We ran r2SCAN meta-GGA on SnIn₂Rh₃ [P-3m1] and found that its 5s orbital population per Sn atom (occupied states) is 1.2, its tin 5s band centre (filled states only, Fermi level at zero) is -8.88 eV, its 5p orbital population per Sn atom (occupied states) is 2.5 and its tin 5p band centre (filled states only, Fermi level at zero) is -4.59 eV.